First-principles data

crystal & system & theory & remark & result \\
\hline
beta-Si$_3$N$_4$ (0001) with 6.0 OH and 6.0 NH groups per nm² & reaction C4H12NSi* + H2O → C4H13NOSi + H* at a full inhibitor layer of bis(dimethylamino)dimethylsilane (bound by SiMe2(NMe2)2 + H* → SiC4H12N* + C2H7N; 2.0 per nm²), 1.50 nm² of surface per supercell & r2SCAN+rVV10 & the slab has a lower form & Bader net atomic charge of the reacting N at the saddle point -1.90 e; Bader net atomic charge of the reacting Si at the saddle point 3.14 e \\
otherwise unpassivated GaN(10$\bar{1}$0) surface & reaction CH3* + H* → CH2* + H2(g) (elimination from an adsorbed fragment; the group's H leaves with the other site's H) at two bonded surface atoms (Ga-CH3 and N-H), slab model with a 1.32 nm² lateral cell & r2SCAN+rVV10 & - & Bader net atomic charge on the reacting N atom, transition state -1.56 e; Bader net atomic charge on the reacting C atom, transition state -0.31 e \\
bare Ru(0001) surface & reaction [C2H3N3]* + Ru(tmm)(CO)3 → [C2H3N3]Ru(tmm)(CO)2* + CO (Ru(tmm)(CO)3 = tricarbonyl(trimethylenemethane)ruthenium) at a full inhibitor layer of 1,2,4-triazole (bound by triazole → C2H3N3*; 3.8 per nm²), less one molecule per cell,, 1.57 nm² of surface per supercell & r2SCAN+rVV10 & - & Bader net atomic charge of the reacting N at the saddle point -1.23 e; Bader net atomic charge of the reacting Ru at the saddle point 0.76 e; Bader net atomic charge of the reacting C at the saddle point 0.72 e \\
amorphous Si2N2O with 1.7 NH2, 3.4 OH and 3.4 NH per nm² & reaction O-H* + MoCl5 → O-MoCl4* + HCl at a full inhibitor layer of (dimethylamino)trimethylsilane (bound by SiMe3(NMe2) + H* → SiC3H9* + C2H7N; 2.5 per nm²), less one molecule per cell,, 1.18 nm² cell & r2SCAN+rVV10 & an unconfirmed saddle; one patch of a glass that a learned potential made; the slab has a lower form & Bader net atomic charge of the reacting N at the saddle point -2.09 e; Bader net atomic charge of the reacting O at the saddle point -1.43 e; Bader net atomic charge of the reacting H at the saddle point 0.61 e; Bader net atomic charge of the reacting Mo at the saddle point 2.13 e; Bader net atomic charge of the reacting Cl at the saddle point -0.65 e \\